Simulation summary

According to rev-vdW-DF2, Ir(hfac)(CO)2 adsorbed on Ir(211) precovered with 4.4 Al per nm² (1.82 nm² cell, hfac: hexafluoroacetylacetonate) (remark: it may split as it lands) has a total net Bader charge summed over the adsorbate atoms of -2.21 e, a ΔΦ_ads of 0.39 eV and a highest adsorbate normal-mode frequency (harmonic approximation) of 3104 1/cm.